Simulation summary

Formula	Symmetry	Case	Functional	Remark	Refractive index n	Δn	lab value
alpha-tellurium(IV) oxide	P4_12_12	-	PBE	of the electrons alone, at long wavelengths	2.35	0.145	refractive index 2.35, size of the birefringence 0.16 (paratellurite, single crystal, at 589 nm)
CsCl-type thallium monobromide	Pm-3m	structure relaxed with r2SCAN+rVV10	PBEsol	on the structure from r²SCAN+rVV10, of the electrons alone, at long wavelengths	2.54	0.000	refractive index 2.37